Calculated properties

V2Mo5S13 in R3 / LDA / magnetization M 0.00 μ_B/atom
rhombohedral Zn$_2$ThGe$_4$O$_{12}$ in R$\bar{3}$, rhombohedral / HSE06 / magnetization M 0.00 μ_B/atom
cubic RaSrO$_2$ in Fd$\bar{3}$m, cubic / r2SCAN / magnetization M 0.00 μ_B/atom
orthorhombic LiAgO$_2$ in Cmme, orthorhombic / r2SCAN+rVV10 / magnetization M 0.00 μ_B/atom
tetragonal ScNi$_2$Si$_2$ in I4/mmm, tetragonal / r2SCAN / magnetization M 0.00 μ_B/atom
orthorhombic germanium diiodide in Pmmn, orthorhombic / r2SCAN+D4 / magnetization M 0.00 μ_B/atom
orthorhombic CaDySi in Pnma, orthorhombic / r2SCAN (remark: 4f moments left out; the magnetic order is undecided) / magnetization M 0.33 μ_B/atom
ThHfSb in I4/mmm / r2SCAN+rVV10 / magnetization M 0.00 μ_B/atom